First-principles data

- (110)-oriented Al$_3$NiPtRu surface [P4mm, no. 99], 8.6 Å thick film: hybrid DFT (HSE06) (remark: doubtful: it includes the strain energy of another functional's geometry) γ$_{surf}$ 1.77 J m-2
- S$_3$Sb$_6$Se$_2$Te$_4$ [Cm, no. 8]: vdW-DF3-opt1 calculated direct band gap 0.331 eV
- AgAuPdSn [P3m1], (11-20) surface, 9.2 Å film: HSE03 density of states N(E) averaged over approximately E$_F$ ± 0.2 eV 0.304 states/eV per atom
- Ta11TiSn2Pb2 [C2]: SevenNet-0 (machine-learned potential) E$_f$ 0.05 eV per atom
- Zn4SbPN6 [Cm]: DFT (r2SCAN) electron effective mass m* 0.23 m₀
- Ca$_9$In$_4$N [P$\bar{1}$, no. 2], neutral Ca$_\text{i}$, 28-atom supercell, elemental reference states: hybrid DFT (HSE06) (remark: doubtful: it includes the strain energy of another functional's geometry) formation energy E$_f$ 1.30 eV
- AlY$_2$ [Pnma, no. 62]: OFR2 density of states N(E) averaged over approximately E$_F$ ± 0.4 eV 0.895 states/eV per atom
- BiMg$_3$Rh$_3$ [R$\bar{3}$m, no. 166]: hybrid DFT (HSE06) density of states N(E) averaged over approximately E$_F$ ± 0.4 eV 0.360 states/eV per atom